DFT results

β-Ga2O3 [C2/m, No. 12], Be dopant on a Ga site, on the Ga site with 4 O neighbours at a mean 1.84 Å, net spin 2 μB at charge +1 and 1 μB at charge 0 by HISS (remark: the same atoms are lower as another defect; such values missed their lab check) → emission bandwidth at 0 K for electron capture by a center of charge +1 0.60 eV
β-Si3N4, Ti-vacancy pair (Ti_Si–V_N), on the N site with 3 Si neighbours at a mean 1.74 Å, net spin 0 μB at charge -1 and 1 μB at charge -2, in a metastable form at charge -1 by r2SCAN (remark: such values missed their lab check) → emission bandwidth at 0 K for electron capture by a center of charge -1 0.52 eV, emission bandwidth at 0 K for hole capture by a center of charge -2 0.53 eV
3C-SiC [F-43m, No. 216], Co dopant on a Si site, net spin 1 μB at charge 0 and 2 μB at charge -1, in a metastable form at charge -1 by DD-r2SCAN (remark: such values missed their lab check) → emission bandwidth at 0 K for electron capture by a center of charge 0 0.39 eV, emission bandwidth at 0 K for hole capture by a center of charge -1 0.34 eV
monoclinic HfO2 [P21/c, No. 14], W interstitial, net spin 0 μB at charge +4 and 1 μB at charge +3 by DD-r2SCAN (remark: the spin is unsure; a lower electronic state was found; an unsure charge correction; such values missed their lab check) → emission bandwidth at 0 K for electron capture by a center of charge +4 0.51 eV